Crystal & Symmetry & Case & Theory & Highest local vibrational mode (LVM) frequency with only this atom allowed to move [cm⁻¹] \\
\hline
BN & F-43m & complex formed by a vacancy on the B sublattice and a substitutional C impurity at the B site, charge 0, Cs symmetry, atom: the defect's C, with 4 N as neighbours & RPBE at r2SCAN's lattice & 981 \\